| Crystal | Symmetry | System | Method | Result |
|---|---|---|---|---|
| Cs2VF6 | Fm-3m | - | PBEsol+DMFT | largest lasting moment of a d shell in the paramagnet 0.975 μB; largest instantaneous moment of a d shell 1.388 μB |
| TaV5Ni2 | P-4m2 | - | PBEsol+DMFT | largest lasting moment of a d shell in the paramagnet 0.343 μB; largest instantaneous moment of a d shell 1.919 μB; mass enhancement of the quasiparticles 1.378 |
| NaLi3Ru4O8 | C2/m | - | PBEsol+DMFT | largest lasting moment of a d shell in the paramagnet 0.396 μB; largest instantaneous moment of a d shell 1.440 μB; mass enhancement of the quasiparticles 1.428 |
| Ba3Fe2PbO9 | P-3m1 | - | PBEsol+DMFT | largest lasting moment of a d shell in the paramagnet 3.811 μB; largest instantaneous moment of a d shell 3.966 μB |
| Mo2Si3C5 | Cm | neutral Mo vacancy, 30-atom cell | PBEsol+DMFT | largest lasting moment of a d shell in the paramagnet 0.305 μB; largest instantaneous moment of a d shell 1.771 μB |
| ScMnFe2C | P4/mmm | - | PBEsol+DMFT | largest lasting moment of a d shell in the paramagnet 1.362 μB; largest instantaneous moment of a d shell 2.253 μB |
| Ag2RhAu | Cmmm | - | PBEsol+DMFT | largest lasting moment of a d shell in the paramagnet 0.355 μB; largest instantaneous moment of a d shell 1.250 μB; mass enhancement of the quasiparticles 1.417 |
| Ti2Te | I4/mmm | - | PBEsol+DMFT | largest lasting moment of a d shell in the paramagnet 0.163 μB; largest instantaneous moment of a d shell 1.692 μB |